DFT results

Crystal	Case	Theory	Remark	Result
β-Si₃N₄(0001) surface with 6.0 F atoms and 6.0 NH groups per nm²	etch step (*N)2SiF2 + FNO(g) → (*N)SiF3 + *N(NO) (FNO breaking the Si-N back bond; once the site has reacted with 1 HF; the site also has a dative bond to *NH2), 1.50 nm² cell	r2SCAN+rVV10	one edge is a state of the slab's back	vacuum-aligned HOMO level of the starting slab -6.47 eV; slab conduction band minimum (CBM) including surface states, relative to vacuum, before reaction -1.86 eV
hexagonal BN	B-on-N antisite defect paired with Mg at the B position (BN–MgB), at the measured lattice, charge -1, atom: Mg with 3 N at 1.93 to 2.24 Å and 1 B at 2.31 Å, part of the defect	r2SCAN ΔSCF	such values missed their lab check, which had only other elements; the frozen core may make Mg's shifts 10 to 20% too large; less sure, as charge may have moved towards the hole	Mg 2p core-level binding energy shift relative to substitutional Mg on the B site in charge state -1 1.50 eV; final-state component of the Mg 2p CLS (vs. Mg_B with q = -1) -0.21 eV